crystal	space group	system	method	remark	result
Ga3Y	Pm-3m	-	SCAN	-	density of states within about 0.2 eV of the Fermi level 0.392 states/eV per atom; mean Fermi velocity 7.958 10⁵ m/s
SrCO3	R3m	under uniaxial strain of -1.5% in the [0001] direction	SevenNet-0 (machine-learned potential)	-	energy relative to the unstrained cell 0.433 meV/atom; uniaxial stress, positive in tension -0.696 GPa
Zn3Cd2S3Se2	Imm2	-	MACE-MPA-0+D3(BJ) (machine-learned potential)	without LO-TO splitting	highest zone-center phonon frequency 309 cm-1
BaRhSi2	R-3m	-	DFT-PBEsol	-	formation energy -0.69 eV/atom
K2HfF4Cl2	C2/m	-	DFT-r2SCAN	-	formation energy -3.21 eV/atom
BeAg2TiS4	I-42m	-	DFT-r2SCAN	-	theoretical band gap 1.15 eV
Bi2Sb4O8Se	P-1	-	r²SCAN+D4	-	formation energy -1.24 eV/atom
AlBi2O4F	C2/m	-	B1WC	-	theoretical band gap 4.04 eV
AlW	P4/nmm	-	r²SCAN-L	-	density of states within about 0.2 eV of the Fermi level 0.452 states/eV per atom; mean Fermi velocity 4.433 10⁵ m/s
chalcopyrite InAuTe2	-	-	DFT-r2SCAN	-	volume 33.4 Å³/atom
Nb3MoRu2	P4/mmm	-	DFT-r2SCAN	-	lattice constant a 3.187 Å; lattice constant c 9.504 Å; density 9.920 g/cm³; mean distance to the nearest neighbour 2.730 Å
Zn2NiRu	P4/mmm	-	DFT-PBEsol	-	theoretical band gap 0.00 eV
Ti3VSi2Ge2	Pm	-	DFT-r2SCAN	-	phonon-limited resistivity at 300 K 43.9 μΩ cm
Ba3Sb2O8	R-3m	lattice parameters set to Ba3As2O8 values	DSH+SOC	-	theoretical smallest direct gap 6.383 eV
SiGe7	P-4m2	-	HISS	-	theoretical band gap 1.18 eV
Ru3Mo5	Cmmm	-	DFT-PBEsol	-	lowest optical phonon at the zone centre (negative if imaginary) -52.77 cm⁻¹
BeMnGeSiAs4	I-4	-	DFT-PBEsol	without LO-TO splitting	highest zone-center phonon frequency 491 cm-1
Sn3ZrS7Se	P3m1	-	rVV10	-	theoretical smallest direct gap 0.967 eV
BiSrBS4	C2/m	-	r²SCAN+D3(BJ)	-	hole mass (harmonic mean over directions) 0.645 m_e
PbCaC4N4S4	C2	-	DFT-HSE06	-	mean distance from the Ca site to its 4 nearest neighbours 2.513 Å
Pb4S3Te	Cmmm	-	r²SCAN-L	-	formation energy -0.62 eV/atom
BaCaCdAg	Amm2	-	DFT-PBEsol	-	lowest optical phonon at the zone centre (negative if imaginary) 67.69 cm⁻¹; electron-phonon coupling constant λ 0.299; electrons' mean free path at 300 K 6.942 nm
Ga2MgSe2Te2	C2	-	DFT-r2SCAN	-	static dielectric constant 9.6
Ga3In2P4Sb	R3m	-0.8% equibiaxial strain in (0001)	DFT-r2SCAN	-	energy relative to the unstrained cell 1.489 meV/atom; mean in-plane stress, positive in tension -1.256 GPa